Calculated properties

crystal, symmetry, system, theory, largest lasting moment of a d shell in the paramagnet [μB], largest instantaneous moment of a d shell [μB]
pyrite-type PdN₂, -, -, PBEsol+DMFT, 0.025, 0.936
Zr2TiCN2, P3m1, "Mo substituting for Zr (next to 3 C and 3 N), 12.5% Mo", PBEsol+DMFT, 0.093, 1.726